Computed values

When a sheet of Sn2SeSTe2 is calculated with MACE-MPA-0 (machine-learned potential), the E_mix (reference: SnSeTe and SnSTe sheets of the same type) is -0.090 meV per atom.